* Ta$_{2}$MoO$_{6}$ (space group P2/m, No. 10): r2SCAN+U E$_{form}$ -2.72 eV/atom
* ZnInGaSnAs$_{2}$P$_{2}$ (space group P1, No. 1): r2SCAN+rVV10 donor level depth E$_{C}$ − E$_{D}$ (hydrogenic model) 4.9 meV, orbit radius of a donor electron in the hydrogenic model 108.0 angstrom, static dielectric constant for point-charge screening 13.6
* SrPd$_{2}$Sn (space group P6$_{3}$/mmc, No. 194): DFT (r2SCAN) atomic volume 23.9 A^3/atom
* KGaTe2 (space group C2/c): r2SCAN+rVV10 mass density 4.31 g cm⁻³, decomposition energy (negative if stable) 15 meV atom⁻¹, energy of cohesion 3.06 eV/atom
* Y$_{2}$Zr$_{11}$C$_{12}$ (space group P$\bar{3}$, No. 147): DFT (r2SCAN) (remark: the magnetic order is undecided) maximum local magnetic moment 0.02 Bohr magnetons, μ_0M_s 0.01 T, magnitude of the spin polarization at the Fermi level 2 %
* Mg$_{4}$TiN$_{4}$ (space group P$\bar{1}$, No. 2): r2SCANh calculated band gap 2.87 eV
* PbF2 (space group Fm-3m): hybrid DFT (HSE06) calculated band gap 5.73 eV; vs experiment: band gap = 5.0 eV (cubic)
* BaSr$_{3}$HfTiO$_{8}$ (space group Amm2, No. 38), Sr-site La (LaSr): r2SCAN, against HSE06's band edges E$_{C}$ − E$_{D}$ of the dopant 0.26 eV, deepest defect energy level (above the VBM or below the CBM, whichever is closer) 0.26 eV
* MoSn$_{15}$Ge$_{8}$Si$_{7}$As (space group P1, No. 1): r2SCANh (remark: the magnetic order is undecided) net magnetic moment μ 0.00 Bohr magnetons per atom
* BaB$_{4}$N$_{5}$H (space group P2$_{1}$/c, No. 14): DFT (r2SCAN) mass density 2.94 g cm⁻³, decomposition energy (negative if stable) 26 meV atom⁻¹, energy of cohesion 6.03 eV/atom
* Zr$_{30}$BeIn$_{4}$CBi$_{18}$ (space group P31m, No. 157): DFT (r2SCAN) bulk modulus B$_{0}$ 101 GPa
* magnesite (MgCO3) (space group R-3c): r2SCAN+rVV10 E$_{ST}$(h⁺) 0.84 eV, self-trapped hole (STH) level above E$_{v}$ 2.13 eV